Relaxed structures from a DFT study of these cases:
- an O vacancy with added 2 H near the interface of amorphous HfO2 on amorphous SiO2
- an O vacancy near the interface of amorphous HfO2 on amorphous SiO2

They can include metastable forms and reference structures, such as a clean host or a free molecule. Learned potentials proposed many of the starting structures, and made any amorphous part.

A periodic cell (H2Hf40O149Si35), relaxed in r2SCAN:
226
Lattice="11 0 0 0 11 0 0 0 24.3671" pbc="T T T"
O 6.928 3.651 0.141
Hf 8.018 7.322 0.143
Si 7.895 2.335 0.214
Hf 3.265 10.791 0.155
O 1.177 3.219 0.529
O 0.673 8.739 0.464
Hf 4.306 7.648 0.836
O 6.947 1.216 0.97
O 9.257 2.77 1.025
Hf 10.594 4.607 1.133
O 1.6 0.266 1.191
O 6.232 8.009 1.235
Hf 10.783 10.387 1.325
O 8.723 5.752 1.384
O 8.993 8.662 1.419
Hf 7.239 10.049 1.502
O 3.951 0.881 1.809
O 3.332 9.238 1.878
O 8.992 0.133 1.96
Hf 2.19 2.088 2.049
O 0.633 5.9 2.263
O 3.487 6.704 2.42
O 4.172 3.365 2.469
Hf 5.639 1.942 2.671
O 0.176 1.417 2.852
O 0.229 9.124 2.939
O 5.791 10.76 2.913
O 7.373 2.982 2.963
Hf 9.251 1.885 3.074
Hf 7.91 4.957 3.132
O 9.836 4.115 3.177
Hf 1.698 7.659 3.178
O 1.525 3.476 3.358
Hf 9.363 8.294 3.449
O 7.584 9.199 3.352
Hf 3.718 10.445 3.469
Hf 4.057 5.082 3.611
O 6.01 5.486 3.566
O 2.558 1.018 3.894
O 8.37 6.651 4.182
Hf 0.418 5.013 4.296
O 8.204 0.617 4.361
O 0.015 7.15 4.449
O 2.252 5.983 4.526
O 2.79 8.748 4.476
O 5.373 1.645 4.617
Hf 6.67 10.163 4.862
Hf 1.151 2.016 4.979
O 10.039 2.362 5.124
O 4.67 10.19 5.209
O 3.904 3.85 5.253
O 7.684 4.44 5.397
O 6.194 8.197 5.398
O 9.361 9.079 5.353
O 4.547 6.28 5.507
O 0.293 0.193 5.561
Hf 6.658 6.243 5.683
O 1.35 3.897 5.77
O 10.204 5.32 5.962
Hf 9.259 0.323 6.051
Hf 4.221 8.358 6.086
Hf 4.426 2.156 6.306
Hf 10.09 7.396 6.292
Hf 9.139 3.654 6.503
Hf 2.857 5.201 6.5
O 2.369 1.434 6.644
O 7.419 10.618 6.694
O 8.22 6.887 6.968
O 8.45 1.86 7.121
O 0.592 8.47 7.094
Hf 1.093 10.553 7.235
O 5.022 0.536 7.446
O 5.92 2.905 7.449
O 3.408 7.006 7.505
O 2.845 9.644 7.483
O 1.203 5.883 7.632
O 5.224 8.831 7.808
O 10.034 10.508 7.813
O 0.187 3.136 7.923
O 3.458 3.755 7.889
O 6.064 5.824 7.881
Hf 6.865 1.051 8.17
O 8.955 4.315 8.434
Hf 1.832 7.733 8.576
Hf 1.978 2.44 8.771
Hf 0.053 4.82 8.929
Hf 7.938 6.112 8.85
O 0.996 0.626 8.97
Hf 4.234 10.391 8.958
O 9.926 6.705 9.113
Hf 5.273 4.042 9.153
Hf 5.074 7.454 9.242
O 3.646 1.339 9.401
O 6.283 10.486 9.54
O 8.624 1.153 9.625
O 3.376 8.523 9.692
O 0.58 9.073 9.747
O 4.197 5.791 9.804
O 7.077 7.662 9.76
Hf 10.245 10.832 9.768
O 6.266 2.303 9.857
O 7.022 4.71 10.101
O 1.324 6.393 10.146
Hf 8.084 2.948 10.471
O 9.227 9.284 10.742
Hf 10.61 7.64 10.806
O 4.077 3.704 10.889
O 10.016 4.044 10.892
Hf 7.186 9.391 10.963
O 4.051 10.661 11.203
O 5.25 8.42 11.303
Hf 3.878 1.75 11.396
Hf 2.872 5.454 11.356
O 10.584 1.066 11.508
Hf 0.805 2.842 11.509
H 9.748 4.813 11.452
O 9.069 6.479 11.72
H 9.853 0.997 12.139
Si 4.268 9.405 12.201
O 7.342 10.912 12.194
O 7.874 2.453 12.332
O 1.673 4.321 12.342
O 0.672 7.194 12.442
O 2.243 1.602 12.608
O 5.371 1.67 12.762
O 7.448 8.134 12.93
O 2.843 9.108 12.938
Si 6.915 1.275 12.967
O 3.694 6.29 12.995
Si 8.499 6.867 13.171
O 5.286 9.68 13.469
O 7.763 5.674 13.981
Si 0.282 7.002 13.986
Si 1.626 1.376 14.091
O 0.487 2.575 14.137
O 9.702 7.397 14.12
Si 6.371 8.668 14.102
O 1.161 10.815 14.175
Si 2.031 9.418 14.323
Si 4.426 6.22 14.425
O 7.34 1.043 14.537
O 0.471 5.455 14.492
O 4.931 4.681 14.645
O 5.638 7.318 14.554
O 9.397 3.835 14.794
O 1.12 8.155 14.767
Si -0.001 3.956 14.937
O 2.731 1.714 15.176
O 7.299 9.446 15.167
Si 8.224 4.827 15.294
O 3.086 9.674 15.51
Si 7.71 10.958 15.662
O 3.593 6.563 15.803
Si 5.416 3.939 16.012
O 7.026 3.98 15.956
O 9.268 0.087 16.138
O 4.934 2.416 16.225
O 8.83 5.81 16.432
O 0.428 3.824 16.48
Si 3.463 1.883 16.596
O 6.885 0.195 17.029
O 0.447 1.251 17.091
Si 3.423 9.938 17.053
O 4.715 4.695 17.266
Si 4.231 6.239 17.274
O 4.929 9.48 17.338
O 3.443 0.503 17.391
Si 10.01 0.576 17.5
O 2.575 2.858 17.534
Si 0.973 2.743 17.551
O 5.619 7.01 17.556
Si 9.04 5.751 18.033
O 2.436 9.148 18.043
Si 6.197 10.165 18.049
O 9.19 1.721 18.316
O 3.17 6.623 18.424
O 10.368 6.563 18.453
O 7.122 8.907 18.487
O 9.047 4.242 18.555
O 10.195 10.374 18.564
O 7.835 6.422 18.825
Si 6.592 7.398 18.775
O 0.355 3.058 19.006
Si 2.623 7.978 19.145
Si 9.742 2.967 19.208
O 5.841 0.006 19.377
O 1.222 7.705 19.82
Si 10.705 7.214 19.896
Si 9.751 10.106 20.11
O 5.893 7.209 20.213
O 3.644 8.465 20.319
O 9.803 8.505 20.29
O 8.264 10.646 20.425
Si 6.823 0.344 20.61
O 6.975 1.94 20.755
O 9.427 2.808 20.777
O 10.506 6.098 21.061
O 10.748 10.899 21.119
Si 4.664 7.547 21.192
Si 8.07 2.734 21.646
O 3.847 6.229 21.646
O 6.115 10.793 21.947
O 7.551 4.214 22.004
O 0.879 1.869 22.532
O 5.32 8.34 22.463
Si 0.312 0.332 22.574
Si 10.642 6.526 22.631
O 0.987 7.488 22.585
O 2.458 4.119 22.727
O 5.04 4.196 22.781
Si 3.73 5.146 22.868
O 1.618 10.287 22.851
O 8.286 1.935 23.049
O 9.358 7.354 23.098
Si 6.075 9.653 23.062
Si 6.539 4.587 23.224
Si 1.889 2.774 23.442
Si 1.505 8.706 23.48
O 6.688 6.115 23.629
O 10.789 5.293 23.67
O 10.356 0.049 23.815
O 3.095 8.687 23.82
O 7.489 9.334 23.774
O 3.061 1.759 23.938
O 3.758 5.993 24.231
O 5.228 10.2 24.349

A periodic cell (H2Hf40O149Si35), relaxed in r2SCAN:
226
Lattice="11 0 0 0 11 0 0 0 24.3671" pbc="T T T"
Hf 8.021 7.313 0.135
Si 7.925 2.298 0.218
O 6.965 3.626 0.186
Hf 3.237 10.753 0.178
O 0.611 8.667 0.4
O 1.168 3.205 0.529
Hf 4.302 7.619 0.835
O 6.97 1.171 0.958
O 9.288 2.732 1.021
Hf 10.611 4.61 1.116
O 1.552 0.218 1.21
O 6.229 8.015 1.245
O 8.736 5.71 1.313
Hf 10.757 10.286 1.278
O 8.992 8.624 1.441
Hf 7.254 10.018 1.524
O 3.931 0.836 1.815
O 3.318 9.197 1.893
O 9.029 0.107 1.97
Hf 2.183 2.063 2.049
O 0.623 5.9 2.269
O 4.187 3.312 2.448
O 3.483 6.67 2.42
Hf 5.644 1.887 2.644
O 0.224 1.491 2.911
O 7.379 2.923 2.93
O 0.241 9.073 2.931
O 5.783 10.719 2.896
Hf 7.88 4.894 3.02
Hf 9.281 1.867 3.078
O 9.831 4.113 3.153
Hf 1.721 7.625 3.22
O 1.605 3.516 3.341
O 7.624 9.217 3.389
O 5.975 5.455 3.463
Hf 9.393 8.275 3.515
Hf 3.704 10.407 3.49
Hf 4.02 5.016 3.589
O 2.583 1.011 3.904
O 8.299 6.618 4.067
Hf 0.415 5.003 4.3
O 8.232 0.613 4.371
O 2.269 5.968 4.534
O 0.007 7.112 4.507
O 2.796 8.724 4.511
O 5.428 1.584 4.608
Hf 6.668 10.2 4.86
Hf 1.15 2.023 4.962
O 10.031 2.377 5.125
O 4.66 10.17 5.225
O 3.925 3.824 5.263
O 7.607 4.398 5.29
O 6.206 8.229 5.398
O 9.368 8.982 5.43
O 0.295 0.194 5.511
O 4.593 6.265 5.531
Hf 6.694 6.272 5.491
O 1.368 3.894 5.758
O 10.15 5.26 5.922
Hf 9.281 0.319 6.081
Hf 4.263 8.338 6.148
Hf 4.443 2.102 6.274
Hf 9.029 3.645 6.435
Hf 10.09 7.307 6.41
Hf 2.88 5.174 6.52
O 2.397 1.42 6.611
O 7.451 10.572 6.685
O 8.126 6.741 6.927
O 8.457 1.841 7.148
O 0.577 8.525 7.066
Hf 1.148 10.578 7.184
O 4.981 0.483 7.447
O 5.9 2.87 7.424
O 1.133 5.95 7.505
O 2.861 9.568 7.475
O 3.435 6.923 7.584
O 10.156 10.634 7.823
O 0.247 3.091 7.889
O 5.196 8.756 7.904
O 3.455 3.788 7.96
Hf 6.859 0.987 8.174
O 5.958 5.736 8.162
O 9.001 4.321 8.354
Hf 1.808 7.761 8.5
Hf 2.017 2.44 8.762
Hf 0.032 4.799 8.829
Hf 7.889 6.055 8.906
O 9.873 6.814 8.935
O 1.225 0.549 8.968
Hf 4.198 10.37 8.984
Hf 5.429 3.949 9.195
Hf 5 7.344 9.353
O 3.796 1.444 9.46
O 6.184 10.462 9.542
O 8.492 0.786 9.58
O 6.55 2.283 9.738
O 0.581 9.088 9.745
O 7.035 7.638 9.798
O 3.297 8.463 9.758
Hf 10.33 10.923 9.8
O 1.185 6.44 10.018
O 7.202 4.59 10.151
O 4.076 5.75 10.175
Hf 8.408 2.696 10.491
Hf 10.54 7.669 10.68
O 10.069 4.254 10.829
O 9.262 9.33 10.763
O 10.4 1.643 10.924
Hf 7.208 9.425 10.901
O 4.721 3.532 11.168
O 4.01 10.663 11.223
H 9.662 5.01 11.318
O 5.221 8.445 11.331
Hf 0.851 3.012 11.44
Hf 3.818 1.695 11.455
Hf 2.615 6.053 11.544
O 9.005 6.534 11.619
H 5.437 3.652 11.807
O 1.973 4.429 12.232
Si 4.25 9.417 12.239
O 7.218 10.85 12.234
O 7.78 2.418 12.294
O 0.755 7.112 12.345
O 2.093 1.587 12.551
O 5.301 1.592 12.864
O 7.386 8.138 12.918
O 2.764 9.204 12.903
Si 6.867 1.242 12.984
Si 8.453 6.889 13.087
O 3.62 6.613 13.207
O 5.205 9.637 13.557
O 7.766 5.684 13.914
Si 0.276 7.006 13.901
O 9.71 7.427 13.959
Si 1.544 1.41 14.068
O 0.461 2.655 14.103
Si 6.375 8.691 14.139
O 1.078 10.851 14.192
Si 1.969 9.466 14.305
O 0.442 5.465 14.418
O 7.368 1.078 14.539
Si 4.401 6.365 14.575
O 4.838 4.788 14.688
O 5.704 7.351 14.732
O 1.069 8.174 14.685
O 9.359 3.859 14.812
Si 10.957 3.991 14.933
O 2.691 1.743 15.118
O 7.354 9.489 15.142
Si 8.186 4.869 15.261
O 3.009 9.674 15.505
Si 7.78 10.992 15.64
O 6.975 4.038 15.912
Si 5.367 4.001 16.015
O 3.557 6.65 15.952
O 9.348 0.114 16.085
O 4.884 2.473 16.192
O 8.788 5.871 16.388
Si 3.421 1.905 16.546
O 0.411 3.885 16.469
O 7.026 0.24 17.048
Si 3.469 9.953 17.011
O 0.462 1.303 17.082
O 5.026 9.614 17.138
O 3.393 0.523 17.344
O 4.746 4.745 17.319
Si 4.148 6.244 17.414
Si 10.03 0.61 17.474
Si 0.961 2.801 17.541
O 2.563 2.903 17.494
O 5.421 7.141 17.792
Si 8.99 5.795 17.994
Si 6.242 10.215 17.997
O 2.614 9.103 18.067
O 9.195 1.759 18.27
O 10.299 6.63 18.426
O 9.031 4.281 18.503
O 3.028 6.514 18.544
O 7.117 8.938 18.488
O 10.198 10.408 18.543
O 7.744 6.412 18.767
Si 6.565 7.46 18.863
O 0.334 3.113 18.995
Si 9.715 3.007 19.174
Si 2.612 7.952 19.2
O 5.818 0.034 19.324
O 1.143 7.849 19.784
Si 10.653 7.271 19.871
Si 9.725 10.139 20.082
O 9.717 8.536 20.271
O 6.002 7.313 20.363
O 3.631 8.381 20.397
O 8.25 10.715 20.376
Si 6.781 0.338 20.586
O 9.36 2.829 20.732
O 6.899 1.931 20.801
O 10.489 6.127 21.015
O 10.734 10.901 21.1
Si 4.689 7.509 21.274
Si 8.031 2.728 21.643
O 3.927 6.139 21.655
O 6.087 10.683 21.882
O 7.52 4.205 22.029
O 0.862 1.846 22.533
O 0.999 7.461 22.53
Si 0.295 0.308 22.562
Si 10.643 6.511 22.599
O 5.27 8.284 22.593
O 2.46 4.074 22.721
O 1.599 10.26 22.835
O 5.035 4.121 22.881
Si 3.736 5.088 22.896
O 8.291 1.927 23.038
O 9.355 7.33 23.083
Si 6.057 9.632 23.082
Si 6.535 4.555 23.278
Si 1.872 2.744 23.448
Si 1.489 8.674 23.447
O 10.81 5.277 23.634
O 6.661 6.087 23.679
O 10.33 0.012 23.791
O 3.062 8.666 23.844
O 7.483 9.329 23.782
O 3.027 1.724 23.968
O 3.72 5.968 24.238
O 5.208 10.226 24.338

A periodic cell (H2Hf40O149Si35, charge +4), relaxed in HSE06:
226
Lattice="11 0 0 0 11 0 0 0 24.3671" pbc="T T T"
Si 8.037 2.383 0.227
O 7.114 3.767 0.269
Hf 3.296 10.69 0.266
O 0.803 8.636 0.395
O 1.254 3.256 0.589
Hf 4.378 7.537 0.926
O 7.06 1.263 0.951
O 9.36 2.827 1.095
Hf 10.714 4.673 1.054
O 8.876 5.827 1.165
O 6.291 8.031 1.216
Hf 10.828 10.211 1.218
O 1.616 0.179 1.436
O 9.062 8.682 1.35
Hf 7.302 10.036 1.448
O 9.134 0.139 1.935
O 3.941 0.828 1.942
O 3.418 9.174 1.905
Hf 2.237 2.101 2.099
O 0.675 5.872 2.332
O 4.198 3.277 2.514
O 3.502 6.6 2.538
Hf 5.7 1.872 2.593
Hf 7.868 4.899 2.637
O 5.827 10.699 2.829
O 0.246 8.97 2.901
O 7.441 2.955 3.01
O 0.307 1.597 3.078
Hf 9.316 1.874 3.069
O 9.763 4.207 3.156
Hf 1.707 7.54 3.248
O 7.641 9.142 3.293
Hf 9.392 8.195 3.373
O 1.706 3.575 3.502
Hf 3.659 10.402 3.498
O 6.003 5.254 3.57
Hf 3.935 4.92 3.715
O 8.242 6.464 3.941
O 2.756 1.115 4.188
O 8.252 0.547 4.307
Hf 0.311 4.977 4.362
O 5.589 1.551 4.541
O 10.916 7.056 4.478
O 2.759 8.723 4.511
O 2.172 5.923 4.679
Hf 6.651 10.136 4.722
Hf 1.124 2.036 5.031
O 9.954 2.401 5.174
O 4.647 10.225 5.203
Hf 6.629 6.289 5.304
O 6.051 8.212 5.284
O 9.404 9.038 5.267
O 3.818 3.722 5.42
O 4.55 6.193 5.576
O 0.298 0.205 5.694
Hf 9.228 0.277 6.012
Hf 4.324 1.819 6.016
O 1.144 3.857 5.983
O 10.014 5.311 6.022
Hf 4.128 8.329 6.139
Hf 9.972 7.383 6.312
O 7.378 4.768 6.523
Hf 8.981 3.601 6.577
Hf 2.765 5.126 6.632
O 7.36 10.488 6.605
O 2.32 1.603 6.793
O 8.025 7.162 6.868
O 8.253 1.778 6.999
O 0.54 8.201 7.234
O 2.833 9.726 7.318
Hf 0.945 10.251 7.295
O 4.845 0.39 7.428
O 5.754 2.599 7.378
O 3.124 7.006 7.474
O 9.918 10.428 7.816
Hf 6.746 0.772 8.021
O 1.135 5.583 8.004
O 5.063 8.638 7.955
O 3.404 3.813 8.118
O 9.78 3.428 8.418
O 5.539 5.702 8.471
Hf 7.603 6.152 8.544
Hf 2.1 2.279 8.724
O 0.964 0.568 8.912
Hf 5.347 3.72 8.932
Hf 1.71 7.444 8.914
Hf 4.081 10.291 8.927
O 9.564 6.428 9.166
Hf 10.872 4.821 9.314
O 8.351 0.838 9.392
O 7.398 4.249 9.357
Hf 4.769 7.324 9.45
O 3.627 1.433 9.516
O 6.075 10.399 9.531
O 3.132 8.643 9.684
O 0.393 8.958 9.684
O 6.892 7.521 9.784
Hf 10.126 10.871 9.752
O 6.179 2.188 10.106
O 1.389 3.653 10.109
O 3.216 6.139 10.089
Hf 8.255 2.629 10.264
O 0.779 6.267 10.605
O 9.008 9.335 10.627
O 10.18 1.641 10.898
Hf 10.262 7.721 10.873
O 4.264 3.852 11.022
Hf 7.01 9.326 10.953
O 9.62 4.205 11.083
O 5.093 8.334 11.298
O 3.963 10.639 11.288
Hf 4.399 1.632 11.48
Hf 2.36 5.046 11.479
H 9.238 5.034 11.493
H 4.856 4.209 11.702
O 8.96 6.561 11.994
O 7.289 10.951 12.026
Si 4.16 9.317 12.217
O 2.677 2.053 12.333
O 8.158 2.391 12.39
O 0.175 8.117 12.527
Hf 10.255 2.73 12.586
Si 7.155 1.205 13.012
O 5.66 1.789 12.954
O 0.75 4.209 13.03
O 3.352 5.785 13.019
O 7.233 8.197 12.962
O 2.924 8.638 12.991
Si 8.361 7.072 13.394
O 5.212 9.764 13.396
O 0.367 1.545 13.589
Si 1.977 1.456 13.681
O 2.328 10.907 13.818
Si 10.992 7.788 14.088
Si 6.122 8.657 14.141
O 7.701 5.852 14.21
O 9.597 4.089 14.281
O 5.287 7.295 14.312
Si 2.363 9.399 14.341
Si 4.245 6.025 14.356
O 9.395 7.867 14.353
O 7.673 0.84 14.48
O 5.04 4.618 14.549
Si 0.2 4.7 14.517
O 0.387 6.277 14.525
O 2.603 2.273 14.9
O 0.94 8.833 14.851
Si 8.314 4.724 15.198
O 7.038 9.359 15.265
O 3.394 9.279 15.566
O 7.141 3.75 15.714
O 3.415 6.285 15.722
Si 7.689 10.812 15.729
Si 5.514 3.896 15.936
O 0.641 4.016 15.875
O 4.822 2.46 16.209
O 9.193 10.877 16.322
Si 3.27 2.02 16.356
O 9.135 5.351 16.412
O 2.971 0.511 16.801
O 0.196 1.544 16.813
O 6.749 0.316 16.919
Si 3.321 9.964 17.04
Si 0.827 3.016 17.157
O 5.037 4.845 17.165
Si 4.16 6.222 17.179
O 2.424 2.943 17.383
O 5.241 7.406 17.397
Si 9.972 0.706 17.491
O 4.707 9.955 17.783
Si 8.878 5.734 17.973
O 7.553 6.586 18.04
O 2.356 9.079 17.967
Si 6.157 10.45 18.138
O 9.099 1.847 18.279
O 3.061 6.474 18.327
O 6.996 9.095 18.44
O 0.094 3.535 18.5
O 10.127 6.6 18.463
Si 6.415 7.583 18.504
O 10.405 10.646 18.627
O 8.648 4.388 18.82
Si 2.582 7.873 19.033
Si 9.631 3.148 19.103
O 6.079 0.375 19.426
O 1.176 7.622 19.696
Si 10.643 7.256 19.835
O 5.934 7.178 19.999
Si 9.917 10.224 20.114
O 3.617 8.31 20.215
O 9.845 8.617 20.211
O 8.468 10.829 20.487
Si 7.046 0.56 20.677
O 9.656 2.912 20.718
O 7.193 2.146 20.869
O 10.496 6.153 21.023
Si 4.758 7.526 21.056
O 10.994 10.856 21.153
Si 8.357 2.886 21.681
O 4.079 6.199 21.697
O 6.293 10.969 21.97
O 7.854 4.348 22.146
O 5.425 8.475 22.222
O 1.154 7.492 22.468
Si 0.518 0.321 22.584
O 1.071 1.857 22.584
Si 10.789 6.566 22.554
O 2.673 4.059 22.797
O 5.259 4.147 22.812
Si 3.941 5.1 22.887
Si 6.101 9.748 22.961
O 1.823 10.276 22.95
O 8.528 2.066 23.094
O 9.547 7.442 23.06
Si 6.718 4.637 23.259
Si 1.683 8.633 23.436
Si 2.027 2.773 23.525
O 10.972 5.355 23.622
O 6.745 6.177 23.638
O 7.5 9.379 23.733
O 10.523 0.031 23.795
O 3.244 8.576 23.87
O 3.076 1.743 24.219
O 3.935 5.897 24.291
Hf 8.109 7.434 24.322
O 5.252 10.284 24.261

A periodic cell (H2Hf40O149Si35, charge +4), relaxed in HSE06:
226
Lattice="11 0 0 0 11 0 0 0 24.3671" pbc="T T T"
Si 7.943 2.394 0.247
O 7.037 3.785 0.274
Hf 3.251 10.718 0.261
O 0.744 8.647 0.424
O 1.188 3.273 0.581
Hf 4.321 7.572 0.902
O 6.966 1.272 0.965
O 9.28 2.842 1.096
Hf 10.648 4.676 1.054
O 8.81 5.831 1.167
O 6.229 8.076 1.217
Hf 10.754 10.246 1.209
O 8.991 8.709 1.344
O 1.536 0.214 1.351
Hf 7.218 10.067 1.448
O 9.052 0.159 1.931
O 3.916 0.828 1.919
O 3.36 9.216 1.918
Hf 2.185 2.078 2.074
O 0.615 5.893 2.325
O 4.129 3.292 2.48
O 3.392 6.654 2.481
Hf 7.807 4.905 2.647
Hf 5.627 1.902 2.668
O 0.167 9.032 2.917
O 5.788 10.758 2.92
O 0.215 1.611 3.035
O 7.361 2.956 2.983
Hf 9.25 1.888 3.056
O 9.717 4.208 3.151
Hf 1.634 7.611 3.228
O 7.574 9.192 3.288
O 5.911 5.376 3.391
Hf 9.303 8.223 3.358
O 1.633 3.564 3.486
Hf 3.662 10.428 3.518
Hf 3.901 4.984 3.592
O 8.192 6.513 3.903
O 2.572 1.038 4.013
O 8.193 0.592 4.35
Hf 0.287 4.981 4.305
O 10.87 7.088 4.455
O 2.736 8.722 4.527
O 5.416 1.634 4.641
O 2.123 5.948 4.646
Hf 6.651 10.141 4.804
Hf 1.102 2.028 4.978
O 9.917 2.414 5.174
O 4.645 10.172 5.241
O 3.806 3.821 5.317
Hf 6.592 6.231 5.257
O 9.218 8.977 5.301
O 4.512 6.257 5.434
O 6.138 8.211 5.378
O 0.219 0.23 5.644
O 7.286 4.378 5.621
O 1.155 3.829 5.995
O 10.044 5.287 5.952
Hf 9.163 0.408 6.064
Hf 4.192 8.31 6.073
Hf 4.439 2.127 6.266
Hf 9.925 7.371 6.262
Hf 8.867 3.694 6.41
Hf 2.749 5.159 6.505
O 2.377 1.528 6.725
O 7.315 10.672 6.677
O 8.05 6.745 6.888
O 0.468 8.327 7.121
O 8.386 1.883 7.187
Hf 0.894 10.379 7.259
O 3.26 6.961 7.46
O 4.875 0.519 7.555
O 5.869 2.816 7.582
O 2.697 9.598 7.566
O 1.109 5.754 7.836
O 9.86 10.416 7.807
O 3.447 3.722 7.928
O 5.102 8.718 7.895
Hf 6.762 0.948 8.191
O 5.804 5.737 8.172
O 9.124 4.196 8.463
Hf 1.757 7.679 8.628
Hf 2.134 2.269 8.652
O 0.745 0.799 8.756
Hf 7.804 6.069 8.765
Hf 4.145 10.24 8.989
Hf 5.171 3.993 9.185
Hf 10.928 4.99 9.204
O 9.753 6.68 9.246
Hf 4.957 7.299 9.311
O 3.425 1.19 9.57
O 8.529 1.169 9.603
O 6.192 10.435 9.579
O 7.024 7.589 9.719
O 3.263 8.426 9.737
O 0.519 9.149 9.657
Hf 10.105 10.881 9.725
O 1.314 3.686 9.895
O 3.869 5.713 9.971
O 6.127 2.24 10.054
O 7.01 4.626 10.067
Hf 8.017 2.934 10.412
O 1.079 6.356 10.402
O 9.123 9.31 10.647
O 3.927 3.488 10.866
Hf 10.526 7.81 10.899
Hf 7.102 9.292 10.984
O 9.74 4.117 11.117
O 10.762 1.298 11.236
O 5.218 8.258 11.248
Hf 2.629 4.986 11.309
O 4 10.519 11.268
H 0.725 1.214 11.364
Hf 4.23 1.592 11.51
H 9.467 4.984 11.546
O 9.21 6.553 11.964
O 7.479 10.892 12.056
Si 4.27 9.21 12.189
O 2.449 1.762 12.368
O 8.212 2.343 12.391
O 0.417 8.033 12.597
O 5.667 1.671 12.846
Hf 10.29 2.681 12.777
O 3.427 5.757 12.926
O 7.376 8.118 12.921
Si 7.168 1.134 12.996
O 0.768 4.059 13.144
O 3.072 8.579 13.054
Si 8.534 7.023 13.346
O 5.37 9.687 13.317
Si 1.899 1.322 13.841
O 0.288 1.499 13.896
O 2.234 10.779 13.979
O 7.841 5.799 14.134
Si 0.139 7.682 14.143
Si 6.252 8.573 14.093
Si 4.312 5.984 14.277
O 5.401 7.222 14.251
O 9.534 7.832 14.329
O 9.638 3.99 14.395
Si 2.489 9.277 14.427
O 7.639 0.843 14.494
O 5.059 4.565 14.525
Si 0.261 4.594 14.619
O 0.439 6.16 14.585
O 2.67 2.209 14.922
O 1.119 8.629 14.978
Si 8.35 4.715 15.225
O 7.15 9.294 15.217
O 3.461 6.299 15.626
O 3.571 9.246 15.616
O 7.157 3.774 15.738
Si 7.691 10.779 15.717
Si 5.527 3.891 15.934
O 0.68 3.95 15.998
O 4.874 2.444 16.229
O 9.177 10.908 16.336
Si 3.333 1.982 16.391
O 9.145 5.381 16.429
O 3.056 0.469 16.816
O 6.667 0.207 16.863
O 0.249 1.476 16.913
O 5.011 4.85 17.135
Si 4.152 6.237 17.113
Si 3.377 9.925 17.087
Si 0.883 2.942 17.268
O 2.486 2.875 17.442
O 5.243 7.405 17.369
Si 9.971 0.678 17.535
O 2.32 9.06 17.929
Si 8.867 5.724 17.996
O 4.681 9.903 17.97
O 7.5 6.506 18.071
O 3.031 6.479 18.242
Si 6.167 10.4 18.159
O 9.121 1.83 18.327
O 7.018 9.049 18.444
O 10.08 6.635 18.481
Si 6.394 7.55 18.508
O 0.155 3.465 18.609
O 10.343 10.573 18.642
O 8.699 4.364 18.829
Si 2.548 7.853 18.996
Si 9.661 3.123 19.164
O 6.16 0.401 19.384
O 1.155 7.585 19.677
Si 10.621 7.25 19.859
O 5.888 7.169 19.998
O 3.573 8.291 20.182
Si 9.893 10.207 20.154
O 9.84 8.604 20.284
O 8.459 10.818 20.562
Si 7.041 0.568 20.694
O 9.636 2.91 20.779
O 7.17 2.155 20.879
O 10.471 6.136 21.034
Si 4.706 7.526 21.046
O 10.992 10.881 21.136
Si 8.316 2.897 21.714
O 4.017 6.208 21.689
O 6.223 10.971 21.944
O 7.811 4.362 22.164
O 5.362 8.484 22.211
O 1.084 7.519 22.481
Si 0.469 0.335 22.588
O 1.016 1.87 22.595
Si 10.733 6.572 22.565
O 2.616 4.08 22.794
O 5.207 4.163 22.797
Si 3.889 5.113 22.884
Si 6.049 9.754 22.947
O 1.765 10.289 22.961
O 8.448 2.065 23.12
O 9.479 7.435 23.06
Si 6.66 4.655 23.264
Si 1.97 2.796 23.527
Si 1.613 8.654 23.456
O 10.921 5.364 23.629
O 6.68 6.197 23.638
O 7.446 9.392 23.718
O 10.442 0.021 23.765
O 3.18 8.596 23.873
O 3.032 1.774 24.216
O 3.893 5.915 24.284
Hf 8.046 7.45 24.327
O 5.205 10.285 24.253
